Computed values

monoclinic hafnium oxide, (In<sub>Hf</sub>–Li<sub>i</sub>) defect complex, charge 0, atom: Li with 5 O at 1.86 to 2.11 Å, 1 In at 2.36 Å and 1 Hf at 2.62 Å, part of the defect by PBEsol ΔSCF on r²SCAN geometries (remark: such values missed their lab check, which had only other elements) -> Li 1s BE shift referenced to the lithium-on-hafnium defect with charge -3 0.86 eV
monoclinic zirconia, Li<sub>Zr</sub> center, charge -1, atom: Li with 5 O at 1.96 to 2.32 Å, part of the defect by r²SCAN ΔSCF (remark: such values missed their lab check, which had only other elements) -> Li 1s BE shift referenced to the lithium-on-zirconium defect with charge -3 0.37 eV, initial-state Li 1s binding-energy shift with respect to the Li_Zr defect with charge -3 0.39 eV, final-state relaxation contribution to the Li 1s BE shift (reference: Li on the Zr sublattice at charge -3) -0.02 eV
periclase (magnesium oxide), (Li<sub>Mg</sub>–V<sub>O</sub>) defect complex, charge +1, atom: Li with 5 O at 1.92 to 2.15 Å, part of the defect by r²SCAN ΔSCF (remark: such values missed their lab check, which had only other elements) -> Li 1s BE shift referenced to the lithium-on-magnesium defect with charge -1 0.92 eV, initial-state Li 1s binding-energy shift with respect to the Li_Mg defect with charge -1 0.97 eV, final-state relaxation contribution to the Li 1s BE shift (reference: Li on the Mg sublattice at charge -1) -0.05 eV